DFT results

Mg5Hf3 in No. 139; MACE-MPA-0 (machine-learned potential); elastic stiffness coefficient c44 62.06 GPa; νH 0.292